Q: What does PBEsol give for Al-for-Ti substitution in the TiN(001)/a-HfO2/TiN(001) stack (excess O: 5.2 nm⁻²) (interface #1, 0.9 Å from the electrode's outermost atomic layer, first shell of 5 N and 1 O, 8.6×10¹³/cm²) (remark: one site in one model; the defect moves or rebonds away from this site; includes another atom's leaving its site; includes a wider rearrangement of the stack; not checked against measurements)?
A: The formation energy at the electrode's Fermi level (against fcc Al and hcp Ti) is 1.07 eV.